r2SCAN+rVV10 run on rhombohedral In6SnI8 in R-3, #148 finished: volume = 40.6 Å³ per atom